First-principles data

When Zr2Nb3C2N3 in I4mm (+3% biaxial strain parallel to (100)) is calculated with DFT (r2SCAN), the average volume per atom is 12.2 Å³ per atom. We ran DFT (r2SCAN) on Hf2ZrTi2N5 in R-3m and found that its calculated electronic band gap is 0.00 eV. We ran DFT (PBEsol) on Pt4GeSi3 in Pmn21 (+1.2% biaxial strain in the (010) plane) and found that its largest Ge–ligand distance in the first coordination shell is 2.940 Å and its strain perpendicular to the (010) plane is -1.198 %. We ran SevenNet-l3i5 (machine-learned potential) on potassium hexafluorobismuthate (KBiF6) in P42/mcm and found that its lowest Γ-point phonon frequency excluding acoustic modes (imaginary reported as negative) is -34.40 cm-1.